At the r2SCAN+rVV10 level, the reaction 1/2 F2(g) → F(surface) on copper (110) surface, bare before adsorption, with 22.3 × 10¹⁴ F atoms/cm² adsorbed (0.72 nm² cell) (remark: this method missed its lab check; a rebuilt layer, which a real surface needn't reach) shows a mean energy change of the reaction on going from zero to this coverage of -2.97 eV and an avg. reaction energy, initial coverage 16.7 nm⁻², final coverage as stated of -2.79 eV. According to harmonic transition-state theory on RPBE//rev-vdW-DF2, CHNCHC* → CCHNC* + H* on Co/Si-terminated CoSi(100) has a log10 k_fwd (s⁻¹) at 200 °C of 5.8, a log10 k_fwd (s⁻¹) at 300 °C of 7.3, a log10 k_fwd (s⁻¹) at 400 °C of 8.3 and a lg(k_rev/s⁻¹) at 300 °C, site-normalised, unit coverages of 8.4. At the HSE06 on r2SCAN geometries level, an H atom (neighbours Zn at 1.70 Å (which has 2 O), Zn at 1.71 Å (3 O); nearest O at 2.91 and 2.93 Å) at an O vacancy holding two H (charge +1; as two H on metals; the missing O was bonded to 4 Zn; nearest metals Zn at 1.7 Å, Zn at 2.0 Å, Zn at 2.5 Å, Zn at 3.2 Å and Zn at 3.5 Å) in amorphous In-Zn-O with In:Zn = 1:3 (remark: a learned potential made the glass; the structure isn't a minimum in HSE06; this form is never the stable one in HSE06) shows a local s spin magnetization inside the PAW sphere of 0.008 electrons. According to binary-encounter-Bethe (BEB) theory on Hartree-Fock orbitals with an ωB97M-V threshold, gaseous ZnCl(dmae) (name: chloro(2-dimethylaminoethoxo)zinc) (remark: not checked against measurements) has an electron-impact total ionization cross section (TICS) at 10 eV of 0.0865 Å², an electron-impact total ionization cross section (TICS) at 12 eV of 0.474 Å², an electron-impact total ionization cross section (TICS) at 15 eV of 2.02 Å², an electron-impact total ionization cross section (TICS) at 20 eV of 5.66 Å², an electron-impact total ionization cross section (TICS) at 30 eV of 11.6 Å² and an electron-impact total ionization cross section (TICS) at 50 eV of 17.1 Å². At the transition-state theory on optB88-vdW//r2SCAN+rVV10 level, the reaction MoO2Cl2 → MoO2Cl* + Cl* at a full inhibitor layer of acetylacetone (enol) (bound by Hacac → C5H7O2* + ½ H2; 2.4 per nm²) on clean platinum (111) surface (1.67 nm² cell, gas at 10 Pa) (remark: not checked against measurements; a higher saddle may lie on the way; an unconfirmed saddle; the inhibitors move aside, over an unknown barrier; the product can fall back, so it assumes a further step that takes 1 s; with estimated vibrations) shows a common logarithm of the net per-site reaction rate in s⁻¹ at 250 °C, competition from other reactions ignored of -6.9, a common logarithm of the net per-site reaction rate in s⁻¹ at 400 °C, competition from other reactions ignored of -8.2 and a common logarithm of the net per-site reaction rate in s⁻¹ at 550 °C, competition from other reactions ignored of -9.1. According to DFT-HSE06, the Ba_W defect in 2H-tungsten diselenide (with the pure elements as reservoirs) (remark: a hybrid suits this metal reservoir poorly; not checked against measurements) has a defect formation energy with EF halfway between the VBM and CBM of 4.97 eV, a most stable charge state with the Fermi level at midgap of -1 e, an energy of formation for net charge -1 with the electron chemical potential at the VBM of 5.73 eV and an energy of formation for net charge -2 with the electron chemical potential at the VBM of 6.77 eV. At the HSE06 on r2SCAN geometries level, an In atom (bonded to 5 O; to 4 O without the defect; 2.91 Å from the defect) at an O vacancy holding two H (charge 0; as two H on metals; the missing O was bonded to 2 In and 1 Ga; nearest metals In at 2.0 Å, Ga at 2.0 Å, In at 2.9 Å, Ga at 3.6 Å and Ga at 3.9 Å) in amorphous InGaZnO4 (remark: such values missed their lab check, which had only other elements; a learned potential made the glass; includes a lasting rearrangement of the glass) shows a QCC C_Q for In-115 of 284 MHz. At the ωB97M-V//ωB97X-D3(BJ) level, the removal of one neutral iodine atom from a free, rearranged CrO₂I₂⁺ ion to leave CrO₂I⁺ (remark: not checked against measurements; unsure, as CCSD(T) disagrees; the double hybrid and the other functionals disagree; includes a large, rough spin-orbit shift; a ground state's spin is unsure; spin-contaminated) shows a dissociation energy (T = 0 K) of 1.95 eV. According to ωB97M-V/SMD//B3LYP-D4 with no outer waters, the water-solvated [Cu(C₆H₄NO₂)(H₂O)] complex (distorted T-shaped, singlet, ligand bound by 1 carboxyl O and 1 ring N; ligand, in any protonation state: picolinate) (remark: a structure keeps a stray imaginary mode) has a Wiberg bond order of the Cu–N(ring) bond of 0.23, a Cu–O(carboxy) WBI of 0.07 and a Cu–O(H2O) WBI of 0.18. At the r2SCAN+rVV10 level, wurtzite Al₀.₆₇Sc₀.₃₃N doped with 8.33% Y on the cation sites ((0001) film at -1% biaxial strain, one quasi-random Al28Sc16Y4N48 cell) shows an average QTAIM atomic charge of Al of 2.49 e, an average QTAIM atomic charge of Sc of 1.87 e, an average QTAIM atomic charge of Y of 1.96 e and an average QTAIM atomic charge of N of -2.24 e. At the LAK on r2SCAN geometries level, an O atom (bonded to 3 In and 1 Ga; 3.26 Å from the defect) at interstitial H (charge -1; as H on metal; nearest metals Ga at 1.6 Å, In at 1.9 Å, Ga at 2.7 Å, In at 2.9 Å and Ga at 3.0 Å) in amorphous In-Ga-O with In:Ga = 1:1 (remark: such values missed their lab check; a learned potential made the glass; usually not the lowest form at this charge; the sign means little, as η is near 1) shows a C_Q (e²qQ/h) of ¹⁷O of -2.45 MHz. At the PBEsol ΔSCF on r2SCAN+rVV10 geometries level, a surface Ru atom (bonded to 9 Ru, and to C of the adsorbate; 1.2 Å below the adsorbate-free surface's top heavy atom) beside intact adsorbed HCHO on (2×2)-O_hcp/Ru(0001) at θ_O = 0.25 (coverage 0.99 per nm²) shows a BE(Ru 3d5/2) relative to the Fermi edge with single-line experimental calibration of 279.53 eV and a XPS chemical shift of Ru 3d5/2 from the substrate component of -0.47 eV. According to PBE0-D3(BJ), the gas-phase reaction Mg(NHMe)2 → MgH(NHMe) + HN=CH2 (remark: not checked against measurements) has a heat of reaction at 298 K (ΔH, negative if exothermic) of 157.2 kJ mol⁻¹ and an entropy change of the reaction at 298 K and 1 bar of 150 J/(mol K). At the RPBE//rev-vdW-DF2 level, the bond scission of adsorbed MoO₂Br that gives MoO₂* and Br* on molybdenum (110) (remark: this method puts whole depositions too far uphill) shows a reaction energy with each species adsorbed separately of -0.45 eV. At the transition-state theory on r2SCAN+rVV10 level, the reaction C6H15OSi* + H* → C6H16OSi at a full inhibitor layer of butyl(dimethylamino)dimethylsilane (bound by SiMe2(nBu)(NMe2) + H* → SiC6H15* + C2H7N; 2.7 per nm²) on non-crystalline Al₂O₃ with 7.2 surface OH groups per square nanometer (1.11 nm² cell) (remark: this method missed its lab check on layers' densities and losses; one patch of a glass that a learned potential made; the slab has a lower form) shows an Arrhenius activation energy of the forward reaction at 250 °C of 0.34 eV, a log10 of the forward pre-exponential factor (in s⁻¹) at 250 °C of 12.9, a base-10 logarithm of the forward rate constant in s⁻¹ at 250 °C of 9.6, a base-10 logarithm of the reverse rate coefficient in s⁻¹ at 250 °C of 12.3, an EA (Arrhenius) for volatile product desorption at 250 °C of 1.11 eV and a log₁₀ of the Arrhenius prefactor for desorption of the gaseous reaction product, in s⁻¹, at 250 °C of 19.4. According to LAK on r2SCAN geometries, an O atom (bonded to 3 Ga and 1 Zn; 3.48 Å from the defect) at an O vacancy holding one H (charge -1; as H on metal; the missing O was bonded to 1 In and 2 Ga; nearest metals Ga at 1.5 Å, In at 1.6 Å, Ga at 2.3 Å, Ga at 3.3 Å and Zn at 3.6 Å) in amorphous phase of In-Ga-Zn-O with 1:4:1 cation stoichiometry (remark: such values missed their lab check; a learned potential made the glass; metals trap two of the electrons, and in HSE06 such forms are almost never as stable as charge +1) has a C_Q (e²qQ/h) of ¹⁷O of 3.50 MHz.